Calculated properties

transition-state theory on ωB97M-V//r2SCAN+rVV10 run on amorphous SiO2 with 4.1 OH per nm², HfCl4 adsorbed on a full inhibitor layer of pivalic acid (bound by tBuCOOH + OH* → C5H9O2* + H2O; 2.8 per nm²), less one molecule per cell,, 1.45 nm² cell (remark: not checked against measurements; one patch of a glass that a learned potential made; the slab has a lower form; with estimated vibrations) finished: Arrhenius activation energy of molecular desorption (250 °C) = 1.29 eV, log10 of the rate constant of molecular desorption in s⁻¹ (150 °C) = 2.2, log10 of the rate constant of molecular desorption in s⁻¹ (250 °C) = 5.1, log10 of the rate constant of molecular desorption in s⁻¹ (350 °C) = 7.1
vdW-DF2 run on RuCp2 adsorbed on Ir(111), with a quarter layer of O in fcc hollows (2×2), molecular adsorbate, areal density 0.98 nm⁻² (remark: not checked against measurements; partly dissociated, with a bond stretched by over 18%) finished: adsorption energy (negative if bound) = -0.69 eV
r2SCAN meta-GGA run on Cu [Fm-3m], W-N pair (W on Cu's site and interstitial N), 108-site supercell, 4.10 Å apart, sharing 1 host neighbour, N beside 6 Cu (remark: not checked against measurements) finished: binding energy (positive if they attract) = 0.054 eV
r2SCAN+rVV10//rev-vdW-DF2 run on splitting of CHCHCHC* into co-products CHCHC* and CH* on the (111) face of rhodium (remark: not checked against measurements; the slab's lower magnetic state isn't used) finished: reaction energy (each species adsorbed separately) = -0.09 eV
RPBE//rev-vdW-DF2 run on O-transfer step from adsorbed MoOBr₃ to the Mo(321) surface, MoOBr₃* → MoBr₃* + O* (remark: further bonds break past the saddle; the top lies below the separated reactants or products) finished: activation barrier from the adsorbed reactant = 0.29 eV
HSE06 hybrid DFT run on L12 Cu₃Pt, structure optimized with r2SCAN finished: ballistic conductance per area (across the (001) plane) = 0.744 ×10¹⁵ S/m², ballistic conductance per area (across the (110) plane) = 0.807 ×10¹⁵ S/m², ballistic conductance per area (across the (111) plane) = 0.836 ×10¹⁵ S/m²
HISS run on m-HfO₂, As_Hf center, total magnetization (μB): 1 for q = -4, 0 for q = -5 (remark: it has rearranged away from the named sites; one charge is never the lowest (negative U); an unsure charge correction; the host also self-traps holes; such values missed their lab check) finished: emission width at 0 K (hole capture at charge -5) = 0.44 eV
HSE06 on r2SCAN geometries run on amorphous multicomponent oxide with In, Ga and Zn cations in a mole ratio of 5:1:6, O atom (neighbours Ga at 1.89 Å (which has 3 O), Zn at 1.99 Å (4 O), Zn at 2.02 Å (4 O), Zn at 2.11 Å (4 O); 3.04 Å from the defect) at an O vacancy (charge +1; the missing O was bonded to 1 In, 1 Ga and 1 Zn; nearest metals Ga at 1.8 Å, Zn at 2.1 Å, In at 2.4 Å, Zn at 3.3 Å and Zn at 3.8 Å) (remark: a learned potential made the glass; it may ionize in a larger cell; this form is never the stable one in HSE06) finished: net s spin on the atom (in its PAW sphere) = 0.008 electrons, net p spin on the atom (in its PAW sphere) = 0.055 electrons